DFT-PBEsol gives Ge substituting for Li (site 2 of 2) in hexagonal LiO in P63/mmc (1 in 16) a total spin magnetic moment of the cell of 3 μ_B and a maximum local spin moment of 0.305 μ_B. DFT-r2SCAN predicts that Sb on the S site in HgCuAgSiS4 in I-4, tetragonal (1-in-16 replacement) (remark: doubtful) has a total spin magnetic moment of the cell of 0.333 μ_B and a maximum local spin moment of 0.066 μ_B. vdW-DF-cx gives a neutral I vacancy (site 2 of 2) in SnI2O6F2 in P21 (44-atom cell) a total spin magnetic moment of the cell of 1 μ_B and a maximum local spin moment of 0.388 μ_B. HLE16 gives the neutral Sr vacancy in CrSr2BaF8 in P-1, triclinic (36-atom supercell) a total spin magnetic moment of the cell of 10 μ_B and a maximum local spin moment of 3.912 μ_B. DFT-PBEsol gives Sn substituting for Fe in LiFeW2O8 in C2/c (1 in 4) (remark: not the ground state) a total spin magnetic moment of the cell of 14 μ_B and a maximum local spin moment of 3.737 μ_B. r2SCAN+D3(BJ)-ATM gives Br on the Se site (next to 3 Cd and 1 Zn) in ZnCd2SeTe2 in P3m1, trigonal (1-in-6 replacement) (remark: doubtful) a total spin magnetic moment of the cell of 0.387 μ_B and a maximum local spin moment of 0.026 μ_B. DFT-PBEsol predicts that Si on the P site (site 1 of 2) in Sn2Mg2P3As in C2, monoclinic (1-in-12 replacement) (remark: doubtful) has a total spin magnetic moment of the cell of 0.111 μ_B and a maximum local spin moment of 0.035 μ_B. AM05 gives the neutral As vacancy (site 2 of 5) in Al6As5Sb in Pm, monoclinic (24-atom supercell) (remark: doubtful) a total spin magnetic moment of the cell of 0.047 μ_B and a maximum local spin moment of 0.003 μ_B.